1. tetragonal Ag4GaSn3Sr2 (P-4m2, #115): r²SCAN width of hyperbolic range 0.00 eV, mean interband ε2 from 800 to 2500 nm 30
2. monoclinic BaMg3Zn (P21/m, #11): r²SCAN width of hyperbolic range 0.00 eV, mean interband ε2 from 800 to 2500 nm 42
3. tetragonal Ca2LaY (P4mm, #99): r²SCAN width of hyperbolic range 0.00 eV, mean interband ε2 from 800 to 2500 nm 41
4. tetragonal Al4Ca2Pt3Rh (P-4m2, #115): r²SCAN width of hyperbolic range 0.00 eV, mean interband ε2 from 800 to 2500 nm 47
5. orthorhombic In4NiPdSr2 (Amm2, #38): r²SCAN width of hyperbolic range 0.00 eV, mean interband ε2 from 800 to 2500 nm 31
6. hexagonal InYZn (P63mc, #186): r²SCAN width of hyperbolic range 0.06 eV, mean interband ε2 from 800 to 2500 nm 22
7. tetragonal AgGa3Y2Zn4 (P-4m2, #115): r²SCAN width of hyperbolic range 0.00 eV, mean interband ε2 from 800 to 2500 nm 31
8. tetragonal Fe3PdTi4 (P4/mmm, #123): r²SCAN width of hyperbolic range 0.00 eV, mean interband ε2 from 800 to 2500 nm 32
9. trigonal Ag4Ga7Zn (P-3m1, #164): r²SCAN width of hyperbolic range 0.00 eV, mean interband ε2 from 800 to 2500 nm 68
10. rhombohedral Au4Mg2ScZn (R-3m, #166): r²SCAN width of hyperbolic range 0.00 eV, mean interband ε2 from 800 to 2500 nm 49
11. orthorhombic Mg3Ni6Si5 (Pmmn, #59): r²SCAN width of hyperbolic range 0.00 eV, mean interband ε2 from 800 to 2500 nm 38
12. tetragonal Al3ScZr12 (P4/mmm, #123): r²SCAN width of hyperbolic range 0.00 eV, mean interband ε2 from 800 to 2500 nm 54
13. tetragonal AuBa2Ga4Pt3 (P-4m2, #115): r²SCAN width of hyperbolic range 0.00 eV, mean interband ε2 from 800 to 2500 nm 40
14. tetragonal CaSr2Zn3 (P4/mmm, #123): r²SCAN width of hyperbolic range 0.00 eV, mean interband ε2 from 800 to 2500 nm 23
15. tetragonal Cu2Ge2Pr (I4/mmm, #139): r²SCAN width of hyperbolic range 0.00 eV, mean interband ε2 from 800 to 2500 nm 20
16. Y5Rh2Cu (I4/mcm): r²SCAN width of hyperbolic range 0.00 eV, mean interband ε2 from 800 to 2500 nm 42
17. monoclinic AuBr6Cu2Rb2 (C2/m, #12): r2SCAN+rVV10 width of hyperbolic range 0.32 eV, mean interband ε2 from 800 to 2500 nm 2.2
18. orthorhombic AlNiRuZn (Pmmm, #47): r²SCAN width of hyperbolic range 0.00 eV, mean interband ε2 from 800 to 2500 nm 24
19. monoclinic CuPtTe4 (P2/m, #10): r2SCAN+rVV10 width of hyperbolic range 0.00 eV, mean interband ε2 from 800 to 2500 nm 55
20. LaSc2MgAu4 (R-3m): r²SCAN width of hyperbolic range 0.00 eV, mean interband ε2 from 800 to 2500 nm 54
21. hexagonal C3InV4 (P63/mmc, #194): r²SCAN width of hyperbolic range 0.00 eV, mean interband ε2 from 800 to 2500 nm 37
22. orthorhombic Cu5PdSi2 (Immm, #71): r²SCAN width of hyperbolic range 0.00 eV, mean interband ε2 from 800 to 2500 nm 31
23. hexagonal Se2Ti6Zn (P-62m, #189): r²SCAN width of hyperbolic range 0.00 eV, mean interband ε2 from 800 to 2500 nm 49
24. monoclinic Ga5Mg5Zn2 (C2/m, #12): r²SCAN width of hyperbolic range 0.00 eV, mean interband ε2 from 800 to 2500 nm 59
25. YCoIr (Imma): r²SCAN width of hyperbolic range 0.00 eV, mean interband ε2 from 800 to 2500 nm 42
26. YbRhGe (Pnma): r²SCAN width of hyperbolic range 0.00 eV, mean interband ε2 from 800 to 2500 nm 38
27. hexagonal AcPt3Zn2 (P6/mmm, #191): r²SCAN width of hyperbolic range 0.00 eV, mean interband ε2 from 800 to 2500 nm 36
28. tetragonal Ga4GeLa2Pd3 (P-4m2, #115): r²SCAN width of hyperbolic range 0.00 eV, mean interband ε2 from 800 to 2500 nm 40
29. tetragonal Ge3Pt4ScSr2 (P-4m2, #115): r²SCAN width of hyperbolic range 0.00 eV, mean interband ε2 from 800 to 2500 nm 34
30. La2MgIn (P4/mmm): r²SCAN width of hyperbolic range 0.00 eV, mean interband ε2 from 800 to 2500 nm 29
31. tetragonal Fe2Sc3Zn (P4/mmm, #123): r²SCAN width of hyperbolic range 0.00 eV, mean interband ε2 from 800 to 2500 nm 27
32. Sc5Au6Al (Immm): r²SCAN width of hyperbolic range 0.00 eV, mean interband ε2 from 800 to 2500 nm 41